DFT results

In2Sn2Se5 in C2/m by r2SCAN+rVV10 → ΔH_f -0.5 eV/atom
Ba2Pd4InSn in P-3m1 by DFT (r2SCAN) → CIE 1976 lightness 73, a* (CIELAB colour) 1, colour coordinate b* 2, chroma (C*_ab) 2
La5ScIn6 in Immm by DFT (r2SCAN) → V_zz(Sc) -0.90 ×10²¹ V/m², EFG asymmetry parameter η at the Sc site 0.79, Sc quadrupolar coupling constant C_Q (absolute value) 4.79 MHz, Sc NQR frequency ν_NQR (highest line) 0.958 MHz
TiIrPd in Cmcm by DFT (r2SCAN) → Pd quadrupolar coupling constant C_Q (absolute value) 42.7 MHz, Pd NQR frequency ν_NQR (highest line) 12.0 MHz
FeThF6 in I4/mmm by r2SCAN+U → ab-plane hole mass 17 m_e
Gd4IrIn in F-43m by DFT (r2SCAN) → mean Bader basin volume V_Bader of Gd 23.7 Å3, mean Bader basin volume V_Bader of Ir 33.9 Å3, mean Bader basin volume V_Bader of In 34.6 Å3
Sc5Mg2Pt2In in P4/mbm by DFT (r2SCAN) → intraband plasma frequency 2.68 eV, root-mean-square Fermi velocity 2.95 ×10⁵ m/s, λ × ρ_0 23.0 ×10⁻¹⁶ Ω m², lowest free-carrier plasma energy 2.03 eV, max. plasma freq. 3.65 eV, resistivity scaling figure of merit ρλ for the best axis 14.9 ×10⁻¹⁶ Ω m²
MnFeAs4 in P2/m by DFT (r2SCAN) → product of resistivity and electron mean free path along the least favourable axis 664 ×10⁻¹⁶ Ω m²
Na2BiAtO6 in P2_1/c by DFT (r2SCAN) → mean Bader basin volume V_Bader of Na 8.2 Å3, mean Bader basin volume V_Bader of Bi 12.9 Å3, mean Bader basin volume V_Bader of At 14.1 Å3, mean Bader basin volume V_Bader of O 15.0 Å3
Y2AgSn in Amm2 by DFT (r2SCAN) → spectral extent of optical hyperbolicity 0.00 eV, mean imaginary dielectric constant ε₂ due to interband transitions at wavelengths of 800 to 2500 nm 23
chromium(III) tantalate (CrTaO4) in P2_1/c by hybrid DFT (HSE06) → max. abs. magnetic moment per Cr atom (within atomic spheres) 2.48 Bohr magnetons
ZrCo2Sn2 in Pmmn by DFT (r2SCAN) → density of states at the Fermi energy 0.33 per eV per atom